First-principles data

orthorhombic AgGaSTe in I212121, orthorhombic was studied in DFT (LDA) (remark: doubtful), where its hole conductivity effective mass (directional harmonic mean) equals 0.569 m_e.
CsRbPbZn2S4 in Cm was studied in mTASK, where its hole conductivity effective mass (directional harmonic mean) equals 1.247 m_e.
tetragonal LuInV2O8 in I-4, tetragonal was studied in r2SCAN+D3(BJ)-ATM (remark: doubtful), where its hole conductivity effective mass (directional harmonic mean) equals 2.456 m_e.
Within SOGGA11, orthorhombic Ba2MgS3 in Immm, orthorhombic (remark: doubtful) is found to have a hole conductivity effective mass (directional harmonic mean) of 0.704 m_e.
monoclinic B3PAsSb in Cm, monoclinic was studied in GLLB-SC, where its hole conductivity effective mass (directional harmonic mean) equals 0.258 m_e.
Within DFT-PBEsol, triclinic Cs3LuBrCl5 in P1, triclinic (remark: doubtful) is found to have a hole conductivity effective mass (directional harmonic mean) of 3.666 m_e.
Within DFT (r2SCAN), BaHfP2O8 in P-3m1 (remark: doubtful) is found to have a hole conductivity effective mass (directional harmonic mean) of 2.745 m_e.
rhombohedral RbTlO2 in R-3m, rhombohedral (constrained to the RbLaO2 lattice) was studied in LAK (remark: doubtful), where its hole conductivity effective mass (directional harmonic mean) equals 1.586 m_e.
Fr2K2OI2 in I4/mmm was studied in optPBE-vdW, where its hole conductivity effective mass (directional harmonic mean) equals 1.914 m_e, its C11 equals 25.28 GPa, its C12 equals 12.56 GPa, its C13 equals 4.13 GPa and its C33 equals 23.70 GPa.
Within AM05, Sr4PBiO in I4mm (remark: doubtful) is found to have a hole conductivity effective mass (directional harmonic mean) of 0.281 m_e.
Within DFT-PBEsol, monoclinic BaSrHf3O8 in Cm, monoclinic (remark: doubtful) is found to have a hole conductivity effective mass (directional harmonic mean) of 3.329 m_e.
Within hybrid DFT (HSE06), trigonal PbSn2Se2Te in P3m1, trigonal (remark: doubtful: the gap is so narrow that the bands may be inverted) is found to have a hole conductivity effective mass (directional harmonic mean) of 0.070 m_e.